Calculated properties

[harmonic transition-state theory on r2SCAN+rVV10//rev-vdW-DF2] elementary step Mo(CO)₆* + * → Mo(CO)₅* + CO* on tetragonal MoSi₂(112) with Si termination (remark: the same calculation in rev-vdW-DF2 missed its lab check on barriers): log₁₀ of the forward rate constant k_f (s⁻¹) at 200 °C = 4.2, log₁₀ of the forward rate constant k_f (s⁻¹) at 300 °C = 5.6, log₁₀ of the forward rate constant k_f (s⁻¹) at 400 °C = 6.6, base-10 logarithm of the per-site reverse rate constant in s⁻¹ at 300 °C and unit coverages = 0.5, log10 of the reactive sticking probability at 300 °C = -7.5